Computed values

formula & symmetry & system & theory & result \\
\hline
V2Ru5AlB2 & #127 & - & DFT-r2SCAN & Curie–Weiss temperature 82 K; maximum magnon propagation speed 17 km s⁻¹ \\
NiIr & #12 & recoil-free γ-ray resonance absorption by iridium-193 & DFT-r2SCAN & QS(Ir) 1.05 mm/s; principal component of the electric field gradient at the iridium site 6.21 ×10²¹ V/m²; asymmetry parameter of the electric field gradient at Ir 0.78 \\
LaI3 & Cmcm & - & r²SCAN + spin-orbit coupling & intrinsic Seebeck coefficient along the a axis at 900 K 481 uV/K; intrinsic Seebeck coefficient along the b axis at 900 K 423 uV/K; Seebeck coefficient along c at zero doping and T = 900 K 983 uV/K \\
Y2Cu2Au & #12 & recoil-free γ-ray resonance absorption by gold-197 & DFT-r2SCAN & QS(Au) -2.18 mm/s; principal component of the electric field gradient at the gold site -18.3 ×10²¹ V/m²; asymmetry parameter of the electric field gradient at Au 0.89 \\
WCrNiIr & #47 & - & DFT-r2SCAN & principal component of the electric field gradient at the iridium site -11.6 ×10²¹ V/m²; asymmetry parameter of the electric field gradient at Ir 0.03 \\
CdZn4Se5 & #119 & - & DFT-r2SCAN & per-axis rms displacement of Cd atoms from equilibrium at 0 K 0.046 Å; per-axis rms displacement of Zn atoms from equilibrium at 0 K 0.049 Å; per-axis rms displacement of Se atoms from equilibrium at 0 K 0.043 Å \\
BaAgSi & #71 & - & DFT-r2SCAN & daylight transmittance of a 10 nm film 42 % \\
α-potassium octahydrotriborate & - & free holes & HSE06 + spin-orbit coupling & Seebeck coefficient (1e+18 cm⁻³ doping, 600 K) 824 uV/K; Seebeck coefficient (1e+19 cm⁻³ doping, 600 K) 626 uV/K; Seebeck coefficient (1e+20 cm⁻³ doping, 600 K) 428 uV/K; Seebeck coefficient (1e+21 cm⁻³ doping, 600 K) 231 uV/K \\
Cs2InF6 & P63mc & - & DFT-HSE06 & max. abs. magnetic moment per F atom (within atomic spheres) 0.20 Bohr magnetons \\
Ge4SiS6 & #9 & - & HSE06 + spin-orbit coupling & intrinsic S at T = 900 K (DOS scattering model) -592 uV/K \\
Mg2Ir5ZnB2 & #127 & - & DFT-r2SCAN & asymmetry parameter of the electric field gradient at B 0.24 \\
VFeIrPt & Pmmm & - & r²SCAN + spin-orbit coupling & mL(Ir) with spins along the a direction 0.072 Bohr magnetons; mL(Pt) with spins along the a direction 0.028 Bohr magnetons \\